formula, system, method, remark, short lattice constant of the pseudocubic cell [Å], "pseudocubic lattice parameter b_pc, with a_pc ≤ b_pc ≤ c_pc [Å]", largest of the three pseudocubic cell lengths [Å]
monoclinic (P21/c) ZrO2 with Al on 12.5% of the cation sites and compensating vacancies on 3.12% of the O sites, "clamped to the polar phase's (001) plane at 0% biaxial strain, in its own lowest orientation, one quasi-random Zr28Al4O62 cell", r²SCAN+rVV10, not checked against measurements, 5.027, 5.242, 5.243